DFT-PBE gives WPt [P4/mmm] a mass per unit volume of 20.19 g/cm^3, a cohesive energy (E_coh) of 7.14 eV/atom and an electronic density of states at the Fermi level N(EF) of 0.73 per eV per atom.
DFT-PBE predicts that Sr2LaCu4 [R-3m] has a mass per unit volume of 4.99 g/cm^3, an energy above the convex hull of competing phases of 2 meV atom⁻¹, a cohesive energy (E_coh) of 3.24 eV/atom and an electronic density of states at the Fermi level N(EF) of 0.71 per eV per atom.
DFT-r2SCAN gives PtCu8 [I4/mmm] a mass per unit volume of 10.92 g/cm^3, an energy above the convex hull of competing phases of 7 meV atom⁻¹, a cohesive energy (E_coh) of 4.16 eV/atom and an electronic density of states at the Fermi level N(EF) of 0.28 per eV per atom.
r2SCAN+rVV10 gives Na2Sn2Se3 [No. 164] a mass per unit volume of 4.66 g/cm^3, an energy above the convex hull of competing phases of 176 meV atom⁻¹ and a cohesive energy (E_coh) of 3.13 eV/atom.
DFT-r2SCAN predicts that CsLiY2O4 [No. 10] has a mass per unit volume of 5.02 g/cm^3 and a cohesive energy (E_coh) of 5.70 eV/atom.
DFT-PBE gives BaCaSn2 [No. 59] a mass per unit volume of 4.87 g/cm^3, a cohesive energy (E_coh) of 3.20 eV/atom and an electronic density of states at the Fermi level N(EF) of 0.45 per eV per atom.
DFT-r2SCAN predicts that Zr2SnH3 [No. 129] has a mass per unit volume of 6.33 g/cm^3, a cohesive energy (E_coh) of 4.09 eV/atom and an electronic density of states at the Fermi level N(EF) of 0.361 per eV per atom.
DFT-r2SCAN predicts that CsLi3O2 [No. 12] has a mass per unit volume of 3.77 g/cm^3 and a cohesive energy (E_coh) of 3.52 eV/atom.